r2SCAN+rVV10 gives a free-standing (11-20) film of 10 cation layers cut from wurtzite (P63mc) GaN (with 3 H2O taken up on each face per 29 Å² cell) (remark: this method missed its lab check) a γ_surf (mean of both faces, relative to the crystal and free H2O at 0 K) of -1.1 J/m² and an integral adsorption energy per H2O, starting from the uncovered film (negative for exothermic uptake) of -1.982 eV.

ωB97M-V//ωB97X-D3(BJ) predicts that the gas-phase dissociation Pd(allyl)(OH)⁻ → Pd(OH)⁻ + allyl (remark: not checked against measurements) has a D(0 K) of 2.36 eV.

ωB97M-V//r2SCAN+rVV10 gives the reaction OH* + EtSH → SEt* + H2O (surface group's replacement) on α-cristobalite SiO2(101) with single silanols (one OH per surface Si) at 4.9 per nm² (cell cross-section 1.63 nm² parallel to the surface) (remark: not checked against measurements) a precursor-state adsorption energy before reaction (negative = bound) of -0.60 eV, a ΔE_rxn from the separated reactants to the separated products of 0.42 eV, an E(separated products, best site found) − E(separated reactants) of 0.34 eV, a ΔE_rxn from the separated reactants to the adsorbed products, prior to desorption of -0.11 eV and a desorption energy of the gaseous product of 0.53 eV.

r2SCAN predicts that monoclinic (P21/c) ZrO2 with Ta on 12.5% of the cation sites and compensating vacancies on 3.12% of the cation sites (stress-free, one quasi-random Zr27Ta4O64 cell) (remark: not checked against measurements) has a one third of the trace of the optical dielectric tensor of 4.89.

ωB97X-D3(BJ) gives the oxidative addition reaction IrH(CO)3 + H2 → IrH3(CO)3 in the gas phase an Ir partial charge in the first reactant (Hirshfeld scheme) of -0.10 e, a H–H distance of the second reactant's reacting bond of 0.76 angstrom and a bond order (Mayer) of the second reactant's H-H bond involved in the reaction of 1.00.

ωB97M-V/SMD//B3LYP-D4 predicts that the first transition state in the aqueous cleavage of the B-O bond of B(OH)2-OSi(OH)3 (a cluster model of borosilicate glass) by water (helped by H2PO4⁻) (3 further explicit waters, etchant at 1 mol/L, associative path; at this point: B-O forms) has a WBI(B–O_leaving) of 0.91, an intrinsic atomic orbital (IAO) charge on the B center of 0.93 e, a leaving-oxygen IAO charge of -0.88 e and a B-O Wiberg bond order (forming bond) of 0.29.

PBEsol on rescaled r2SCAN geometries gives B_i in cobalt aluminide [Pm-3m, #221] (lowest-energy site, B coordinated by 2 Co and 4 Al, referenced to α-rhombohedral B) (remark: not checked against measurements; run without spin, though r2SCAN would give the crystal moments) a solution energy without ZPE correction of 3.21 eV.

detailed balance with unit sticking on r2SCAN+rVV10//rev-vdW-DF2 gives the C2H2/Ir(211) adsorption system (remark: the same calculation in rev-vdW-DF2 missed its lab check on binding energies) a log10(kd/s⁻¹) for desorption at 200 °C of -22.6, a log10(kd/s⁻¹) for desorption at 300 °C of -15.7 and a log10(kd/s⁻¹) for desorption at 400 °C of -10.8.

HSE06 gives fluorine incorporated in place of oxygen in an amorphous Ga-Zn-O network (Ga-to-Zn ratio of 5 to 1) (site: O, original coordination: 2 Ga (1.80, 1.83 Å) + 1 Zn (2.03 Å), Fermi level: CBM, reference states: ½F2 and ½O2) (remark: a learned potential made the glass; not checked against measurements; one site in one model; the ion has left its site, so it's more like an interstitial near a neutral vacancy) a formation energy in charge state -1 of -0.09 eV.

HSE06 on r2SCAN+rVV10 geometries predicts that zinc blende Ga0.75Sc0.25N doped with 4.17% B on the cation sites (zero pressure, one Ga34Sc12B2N48 SQS) (remark: this method missed its lab check) has a computed VBM–CBM gap (counting any defect levels) of 3.7 eV.

PBEsol on HSE06 geometries predicts that a Si dangling bond (backed by two Ge and one Si) (charge 0; spin moment 1 μB; 0.6 Å into the Si0.75Ge0.25 from the Si0.75Ge0.25/SiO2 interface at the channel's lower face; nearest its centre are Si at 0.0 Å, Ge at 2.4 Å and Ge at 2.4 Å) in a stack of HfO2/SiO2 bilayer on (001)-oriented Si0.75Ge0.25 epitaxially strained to the Si lattice (remark: atoms' shifts narrowly missed their lab check; one small model of the interface; the alloy is an ordered stand-in) has an initial-state Si 2p binding energy shift due to the defect, for a single atom 0.0 Å from the defect centre of 0.22 eV, a defect-induced Ge 2p XPS binding energy shift in the initial-state approximation, averaged over 2 atoms located 2.4 Å from the center of the defect of 0.04 eV, an initial-state Si 2p binding energy shift due to the defect, for a single atom 2.4 Å from the defect centre of -0.05 eV, an initial-state Si 2p binding energy shift due to the defect, for a single atom 3.5 Å from the defect centre of 0.04 eV, a defect-induced O 1s XPS binding energy shift in the initial-state approximation, averaged over 3 atoms located 3.5 Å from the center of the defect of -0.04 eV and an initial-state Si 2p binding energy shift due to the defect, for a single atom 3.6 Å from the defect centre of 0.02 eV.

r2SCAN on r2SCAN+rVV10 geometries gives a surface O atom (bonded to O and 3 Hf; 1.3 Å below the adsorbate-free surface's top heavy atom) beside reacted XeF2 (split into Xe (on Hf) and 2 × F (on Hf)) on hydroxylated monoclinic HfO2(-111), with 2.3 terminal OH and 2.3 bridging OH per nm² (coverage 0.76 per nm²) (remark: other products may be lower) a ground-state Bader charge of O of -0.71 e.

a mean-field microkinetic model on rev-vdW-DF2 (worse than guessing on published processes) predicts that thermally activated ALD of molybdenum on Mo(110) with [Mo(η6-PhEt)2] in the first half-cycle and HCOOH in the second (doses: 10 Pa for 2 s then 100 Pa for 10 s, with 5 s purges, PhEt: ethylbenzene) (remark: this model missed its lab check; the model has no sink for the precursor's carbon, so any that stays limits growth; saturation is unsure, as dense layers rebuild the surface; self-limited growth) has a net Mo growth per cycle at 400 °C of 0.94 atoms/nm².

HSE06 on r2SCAN geometries gives an O atom (bonded to 1 Ga and 3 Zn; 2.84 Å from the defect) at an O vacancy (charge 0; the missing O was bonded to 2 Ga and 1 Zn; nearest metals Zn at 1.5 Å, Ga at 1.6 Å, Ga at 2.3 Å, Ga at 2.5 Å and Ga at 3.4 Å) in In-Ga-Zn oxide (amorphous, 2:1:1 metal atomic ratio) (remark: such values missed their lab check; a learned potential made the glass) an electric quadrupole coupling constant C_Q of the O-17 nucleus of -2.92 MHz.

harmonic transition-state theory on optB88-vdW//rev-vdW-DF2 gives the elementary step CH3NHCH2CH2N(CH3)CH3* + * → CH3N(CH3)CH2CH2NCH3* + H* on CoSi2(111) with Si termination (remark: the same calculation in rev-vdW-DF2 missed its lab check on barriers) a base-10 logarithm of the forward reaction rate constant in s⁻¹ at 200 °C of 7.0, a base-10 logarithm of the forward reaction rate constant in s⁻¹ at 300 °C of 8.2, a base-10 logarithm of the forward reaction rate constant in s⁻¹ at 400 °C of 9.0, a log10 of the reverse reaction rate per site in s⁻¹ at unit coverages and 300 °C of 5.9 and a log10 of the reaction probability per incident gas molecule at 300 °C of 0.0.

r2SCAN+rVV10 predicts that tetragonal (P42/nmc) ZrO2 doped with 6.25 at.% Ti (cation basis) (in-plane lattice fixed to the polar phase's (111) plane at +1% biaxial strain, most stable orientation of this phase, one Zr30Ti2O64 special quasirandom structure) has an average AIM (Bader) charge of Ti of 2.34 e, an average AIM (Bader) charge of Zr of 2.70 e and an average AIM (Bader) charge of O of -1.34 e.